First-principles data

* Ir3Pt (space group Cmmm), Ag on the Pt site (Ag(Pt)), 1 out of 8: DFT-PBE density of electronic states g(E) within roughly 0.4 eV on either side of the Fermi level 1.220 states/eV per atom
* CoCu (space group P63/mmc): DFT-PBEsol density of electronic states g(E) within roughly 0.4 eV on either side of the Fermi level 1.015 states/eV per atom, DOS spin polarization near E_F -63.24 %, largest single-site spin moment (m_max) 1.505 Bohr magnetons
* SnGe (space group F-43m): PW91 density of electronic states g(E) within roughly 0.4 eV on either side of the Fermi level 0.076 states/eV per atom
* LaPd2AsP (space group I4mm): DFT-PBEsol density of electronic states g(E) within roughly 0.4 eV on either side of the Fermi level 0.340 states/eV per atom
* HfZr3Au6In6 (space group I-42m): DFT-PBE density of electronic states g(E) within roughly 0.4 eV on either side of the Fermi level 0.648 states/eV per atom
* (111)-oriented PdSb2 surface (space group Pa-3), 11.2 Å thick film: WC density of electronic states g(E) within roughly 0.4 eV on either side of the Fermi level 0.447 states/eV per atom
* LiFeP (space group P4/nmm), Mn on the Fe site (Mn(Fe)), 1 out of 8: DFT-PBE (remark: doubtful) density of electronic states g(E) within roughly 0.4 eV on either side of the Fermi level 0.501 states/eV per atom, DOS spin polarization near E_F -11.00 %, total spin moment m_s of the cell 1.534 Bohr magnetons, largest single-site spin moment (m_max) 1.487 Bohr magnetons
* Mg3ZnIn2 (space group Amm2): PBE+D3 density of electronic states g(E) within roughly 0.4 eV on either side of the Fermi level 0.372 states/eV per atom
* NiAl (space group R-3m), neutral H in an interstitial position (H(i)), biaxial ε_∥ = +1.6% in (0001) ({111} in cubic indices), 32 atoms/cell: DFT (LDA) density of electronic states g(E) within roughly 0.4 eV on either side of the Fermi level 0.457 states/eV per atom
* TaS2 (space group R-3m), P on the S site (P(S)) (site 1 of 2), 1 out of 16: DFT (LDA) density of electronic states g(E) within roughly 0.4 eV on either side of the Fermi level 0.441 states/eV per atom
* Hf2TiVN4 (space group Cmmm), Zr substituting for Hf, 25% Zr: DFT (LDA) density of electronic states g(E) within roughly 0.4 eV on either side of the Fermi level 0.487 states/eV per atom, DOS spin polarization near E_F 4.76 %, total spin moment m_s of the cell 1.254 Bohr magnetons, largest single-site spin moment (m_max) 0.618 Bohr magnetons
* PdSe2 (space group Pa-3): optB88-vdW density of electronic states g(E) within roughly 0.4 eV on either side of the Fermi level 0.599 states/eV per atom
* Ti3NbAl2C2 (space group P3m1), Ge on the C site (Ge(C)) (next to 6 Ti), with 25% germanium: DFT-PBE density of electronic states g(E) within roughly 0.4 eV on either side of the Fermi level 0.504 states/eV per atom
* C14 SrMg2: DFT-PBE density of electronic states g(E) within roughly 0.4 eV on either side of the Fermi level 0.719 states/eV per atom
* WMoTe4, As on the Te site (As(Te)) (site 4 of 4) in a sheet, with 4.17% arsenic: DFT-PBEsol density of electronic states g(E) within roughly 0.4 eV on either side of the Fermi level 0.294 states/eV per atom
* Al3B5As8 (space group Cm), Si substituting for B (site 1 of 5), 20% Si: PBE+D3(BJ) density of electronic states g(E) within roughly 0.4 eV on either side of the Fermi level 0.154 states/eV per atom